compound, symmetry, system, functional, remark, result
LaRh3Cu2, "P6/mmm, No. 191", -, r2SCAN+rVV10, the magnetic order is undecided, largest local moment 0.24 μB; magnetization 0.00 T; magnitude of the spin polarisation of the Fermi-level density of states 0.00 %; magnetic energy difference ΔE = E_other − EFM (lowest-energy other order) -1 meV per magnetic atom
CaIn2O4(311) surface, "Fd-3m, No. 227", -, r2SCAN, -, surface energy σ 1.3 J m-2
AlTiN2, "R-3m, No. 166", ruthenium dissolved at low concentration, r2SCAN, -, solution enthalpy ΔH_sol of ruthenium 1.06 eV; enthalpy of solution of Ru at saturation 1.06 eV; ΔV per Ru atom 0.0 Å^3
YBi17In6O36, P1, (01-1) surface, r2SCAN, -, surface energy σ 0.5 J m-2
Ta2Mo2O11, R-3m, -, r2SCAN+D4, -, net magnetization 0.0 μB/atom
Ba2InSe4, P21/c, -, r2SCAN+rVV10, -, ρ 5.30 g/cm³; E_hull (compound itself excluded from the hull) 2 meV atom⁻¹; atomization energy per atom 4.23 eV/atom
BaPd2Ge(001) surface, "Pmmn, No. 59", -, "RPA, on RPBE's structures", -, RPA adsorption energy of H -0.15 eV
PtAlO2, "R-3m, No. 166", -, r2SCAN, -, K0 239 GPa
LaScGe, "I4/mmm, No. 139", -, r2SCAN, -, V/N 26 Å^3/atom
ZrCuSiAs-type LaZnAsO, -, "gap: HSE06, wavelength: 589, thickness: 500", "an independent-particle absorption spectrum (r2SCAN, shifted to HSE06's gap)", -, theoretical blueshift of the optical absorption onset from the electronic band gap 1.21 eV; refractive index at 589 nm 3.27; birefringence value (Δn) at λ = 589 nm 0.299
VW7Se16, P-6m2, -, r2SCAN+rVV10, -, K0 52 GPa
AgCd2AlSe4, "I-42m, No. 121", -, r2SCAN+rVV10, -, A({001})/A_total from the Wulff construction 6.9 %